With a fit to the RPA's screening (on r²SCAN's bands), we obtain for AgPbZrVO6 (R3m) a range-separation parameter of the model dielectric function of 1.41 Å⁻¹.
With r²SCAN+rVV10, we obtain for a (11-24) slab of CaCuP (P6_3/mmc) a surface energy σ of 1.2 J/m2.